Computed values

GaP (F-43m), recoiling P atom, 14.3 eV PKA bonded to 4 Ga, 144-atom supercell, 0 K, recoil along [0.75 0.4 1], 54° from the direction to a bonded neighbor, impact parameter 1.3 Å relative to the P atom 3.6 Å ahead, single trajectory by RPBE on r²SCAN geometries (remark: not checked against measurements) → stored energy of the relaxed damage 3.35 eV
MoS2, recoiling Mo atom, 2H polytype, bonded to 6 S, 150-atom cell at 0 K, at r2SCAN+rVV10's lattice, kicked along [-0.32 1 -0.68 -0.47], 16° from pointing at a bonded neighbour, on a line that passes 0.7 Å from the S atom 2.3 Å ahead, one trajectory after a recoil of 22.6 eV by PBEsol on r²SCAN geometries (remark: not checked against measurements) → stored energy of the relaxed damage 5.55 eV
InGaZnO4, recoiling O atom, layered Ga/Zn-ordered phase, axes b < a < c, first shell 1 Ga and 3 In, N = 182, 0 K, initial velocity along [1 -0.25 -0.31], 65° from the nearest neighbour bond, O atom 4.5 Å along the track at 0.7 Å impact parameter, one trajectory, recoil energy 13.1 eV by DFT (r2SCAN) (remark: not checked against measurements; may depend on the k-points and the cell's size) → stored energy of the relaxed damage 6.21 eV